TiAsCl in P3m1, biaxially strained by +1% in the (0001) plane / optB88-vdW / mean atomic volume 22.2 Å3/atom
NiAg2Cu4 in I4mm / EAM (force field) (remark: doubtful: it relaxed to a cell whose proportions differ from the given one's by over 8%) / elastic tensor component C44 61.79 GPa
TaMnB2 in Amm2, (010) biaxial strain, ε∥ = +1.5%, ε⊥ = 0 / DFT (PBEsol) / mean distance to the closest neighbouring atom 2.054 Å / shortest B–neighbor distance in the first coordination shell 1.818 Å / distance from B to its farthest first-shell neighbor 1.818 Å
TiSiO4 (titanium orthosilicate) in F-43m / DFT-LDA / lowest zone-center optical phonon frequency (negative if imaginary) 15.47 cm⁻¹
GeBi2Sb2Se7 in P-3m1 / r2SCAN+rVV10 / theoretical VBM–CBM gap 0.26 eV
PtNiSi in F-43m, +1.5% biaxial strain in the (110) plane / DFT (PBEsol) / mean atomic volume 13.8 Å3/atom
CoZr3Ni2Si3 in P3m1 / DFT (PBE) (remark: doubtful) / density of states N(E) averaged over approximately EF ± 0.2 eV 0.571 states/eV per atom
LiGaO2 (lithium gallate) in Cmmm / SevenNet-l3i5 (machine-learned potential) / formation enthalpy -1.99 eV/atom